Within ωB97M-V//r2SCAN+rVV10, the reaction O-H* + HfCp(NMe2)3 → O-Hf(C5H5)(NMe2)2* + HNMe2 (HfCp(NMe2)3 = (cyclopentadienyl)tris(dimethylamido)hafnium) at a full inhibitor layer of methanesulfonic acid (bound by MeSO3H + OH* → CH3SO3* + H2O; 3.4 per nm²) on a-SiO2 (4.1 OH/nm²) (1.45 nm² supercell) (remark: not checked against measurements; a spectator ligand has slipped on or left its metal; one patch of a glass that a learned potential made; the slab has a lower form) is found to have a ΔEr for forming the adsorbed products from the non-interacting reactants of 0.33 eV and a reaction energy from the separated reactants to the separated products of 1.08 eV.
A silicon–germanium divacancy (VSi–VGe) in zinc-blende SiGe (an ordered alloy, charge +1, spin 1/2, about Cs symmetry, nucleus: Si with 4 Ge at 2.39 to 2.42 Å, 3.94 Å from the atom with the most spin, mean of 2 alike) was studied in DD-PBE0 on HSE06 geometries (remark: the isotropic part lacks core polarization), where its ²⁹Si Fermi contact term equals -18.4 MHz and its ²⁹Si dipolar hyperfine coupling T (A∥ = a_iso + 2T) equals -2.86 MHz.
a cell of 16 MgO formula units in the NaCl structure with 2 Be substituting for Mg (one quasi-random cell, (001) film clamped to the lattice of NbN, space group P1, pseudocubic axes a ≤ b, single domain at 0 K and fixed strain) was studied in DFT (LDA) (remark: not checked against measurements; r2SCAN+rVV10 misses the rise in permittivity seen in real (Be,Mg)O films), where its effective dielectric constant perpendicular to the film plane over a ±1 MV/cm field range equals 7.69, its out-of-plane induced polarization at 1 MV/cm (stiffer sense) equals 0.59 μC/cm2 and its energy-storage density W at 1 MV/cm normal to the film in the stiffer sense equals 0.29 J/cm³.
the reactant complex of the gas-phase ligand exchange Ta((CH3)3CN)(N(CH3)2)3 + AlH3 → TaH((CH3)3CN)(N(CH3)2)2 + AlH2(N(CH3)2) (total electron spin 0) was studied in PBE0-D3(BJ)//ωB97X-D3(BJ) (remark: not checked against measurements), where its enthalpy change from the free reactants at 298 K equals -174.6 kJ/mol.
Within RPBE//rev-vdW-DF2, CH2C(O)CHCCH(ads) → CH2CCHCCH(ads) + O(ads) on IrAl(110) with mixed Al/Ir termination is found to have an ETS − EIS, with the adsorbed reactant as initial state of 1.47 eV.
Interstitial C (C_i) in cubic BP was studied in hybrid DFT (HSE06) (remark: a lower state may be missing; this method missed its lab check), where its (0/+) thermodynamic transition level above the valence band edge equals 0.94 eV, its (0/+) thermodynamic transition level below the conduction band edge equals 1.02 eV, its (−/0) thermodynamic transition level above the valence band edge equals 1.64 eV and its (−/0) thermodynamic transition level below the conduction band edge equals 0.32 eV.
F on O's site next to Mg on Hf's site in HfZrO4 (Pc) (an ordered alloy, in its lowest form at each charge) was studied in hybrid DFT (HSE06) (remark: not checked against measurements), where its P_min (q = -1, EF at VBM), lowest principal value of the elastic dipole tensor Pij (P > 0 for expansion) equals -1.3 eV, its intermediate principal double-force moment of the defect (elastic dipole, positive = expansive), charge -1, Fermi level at the top of the valence band equals 1.4 eV and its largest principal value of the elastic dipole tensor in charge state -1 with the Fermi level at the VBM (positive for lattice expansion) equals 3.5 eV.
Within r2SCAN with HSE06 band edges, a Ti-for-Hf substitution (TiHf) in monoclinic HfO2 (P21/c, No. 14) (best-case growth conditions for incorporation, μ_Ti = -2.02 eV and μ_Hf = -3.43 eV with the elemental standard states as zero) (remark: not checked against measurements) is found to have a formation energy (charge 0, Fermi level at VBM) of 0.44 eV, a formation energy (charge -1, Fermi level at VBM) of 4.39 eV, a formation energy (charge -2, Fermi level at VBM) of 9.44 eV and a formation energy with the Fermi level at midgap of 0.44 eV.
Within optB88-vdW//r2SCAN+rVV10, the reaction [C2H3O2]* + Zr(NMe2)4 → NMe2* + [C2H3O2]Zr(NMe2)3* (Zr(NMe2)4 = tetrakis(dimethylamido)zirconium) at a full inhibitor layer of acetic acid (bound by AcOH → C2H3O2* + ½ H2; 7.4 per nm²), less one molecule per cell, on bare W(110) (1.48 nm² cell) (remark: not checked against measurements; from a constrained structure, not a true saddle) is found to have an apparent barrier (transition state vs. separated reactants) of 4.56 eV and an Ea from the adsorbed state of 5.29 eV.
A Si atom (in C2H8NSi; bonded to 2 H and N, and to O of the surface) of reacted SiH3(NMe2) (split into C2H8NSi (on O and Zn) and H (on Ga)) on bare a-InGaZnO4 (surface coverage 0.86 nm⁻²) was studied in HSE06 ΔSCF on r2SCAN+rVV10 geometries (remark: not checked against measurements; one small patch, and a learned potential made the glass; other products may be lower), where its core-level Si 2p3/2 binding-energy shift (relative to Si bonded to 3 H and N in gaseous SiH3(NMe2)) equals 0.87 eV.
Within r2SCAN+rVV10//rev-vdW-DF2, the reaction W(CO)6(g) + 4 SiH3Cl(g) → WSi2(s) + 2 SiCl2(g) + 6 CO(g) + 6 H2(g) (remark: this method missed its lab check, putting depositions too far uphill) is found to have a ΔE_elec of reaction of 7.07 eV, a reaction Gibbs energy at 200 °C with all gaseous species at partial pressures of 1 bar of 0.90 eV, a reaction Gibbs energy at 300 °C with all gaseous species at partial pressures of 1 bar of -0.25 eV and a reaction Gibbs energy at 400 °C with all gaseous species at partial pressures of 1 bar of -1.40 eV.
Within ωB97M-V/SMD//B3LYP-D4, the aqueous cleavage of the B-O bond of B(OH)2-OH by H2O2 (keeping its O-O bond) (3 further explicit waters, etchant at 1 mol/L, associative path) (remark: this method missed its lab check) is found to have an electronic energy of the post-reactive complex measured from the reactants at infinite separation of -20.6 kJ/mol.